First-principles data

ScInAl2N4 (space group P3m1), (11-20) surface, 5.0 Å film
functional: PBEsol
electron affinity: 3.62 eV

AgInSe<sub>2</sub> (space group R3m, No. 160), (11-20) surface, 6.5 Å slab
functional: r2SCAN
electron affinity: 4.58 eV

BaHfSe3 (space group Cmcm), (001) surface, 13.0 Å film
functional: HSE06
electron affinity: 3.53 eV

In5P4Sb, (010) film, about 11 Å thick ({110} on the underlying cubic axes), with As for the outermost P
functional: PBEsol
electron affinity: 4.12 eV